HSE06 predicts that Sb2Ti4O11 [C2/m] has a mean atomic volume of 12 A^3/atom.
MACE-MPA-0 (machine-learned potential) gives Hg5Se3Te2 [R3m] a Voigt–Reuss–Hill shear modulus of 14.02 GPa, a VRH Young's modulus of 37.48 GPa, a C11 of 62.69 GPa, a C12 of 29.20 GPa, a C13 of 24.10 GPa and a C33 of 65.02 GPa.
r²SCAN predicts that MoCuAl2 [P4/mmm] has a free-carrier plasma energy in the c direction of 5.325 eV, a direction-averaged resistivity scaling figure of merit (ρ0λ) of 13.81 10⁻¹⁶ Ω m², a product of resistivity and electron mean free path in the ab plane of 14.24 10⁻¹⁶ Ω m² and a ρ × λ parallel to the c axis of 13.02 10⁻¹⁶ Ω m².
r2SCAN+rVV10 predicts that Hg6S2Se3Te [P3m1] has a mean atomic volume of 29 A^3/atom.
HISS predicts that Ti4AlAsN2 [P-6m2] has a mean atomic volume of 13 A^3/atom.
PET-OMat-S (machine-learned potential) gives LuInW2O8 [P-3m1] a mean atomic volume of 20 A^3/atom.
rVV10 gives AuAsCO [P21/m] an electron effective mass of 0.68 mₑ.
HSE06 predicts that FeB-type MnB [Pnma] has a net magnetic moment μ of 1.6 μ_B/atom. When MnB (Pnma) is measured, the saturation moment per atom is 0.96 μB.
r²SCAN gives YCdGa [P63mc] (at 4 GPa) (remark: without LO-TO splitting) a highest phonon wavenumber at q = 0 (without LO–TO splitting) of 208 cm-1.
HSE06 predicts that BaCuPF [P4/nmm] has a formation energy per atom of -1.8 eV atom⁻¹.
PET-OMAD-S (machine-learned potential) gives wurtzite BP (+2.25% biaxial strain in the (11-20) plane) an E(ε) − E(0) of 14.44 meV/atom and a ⟨σ∥⟩ (tension positive) of 8.570 GPa.
PBEsol predicts that Sc4Nb3Se [Cmmm] (remark: without LO-TO splitting) has a highest phonon wavenumber at q = 0 (without LO–TO splitting) of 300 cm-1.